r2SCAN gives the O-doped (10-11)[1-210] symmetric tilt GB in hcp Ru (X_Ru substitutional at the GB, distance to GB plane 2.7 Å, one X atom per 0.66 nm²) (remark: this method missed its lab check) a segregation energy from interstitial solution in bulk ruthenium (negative when the solute is bound) of -0.23 eV.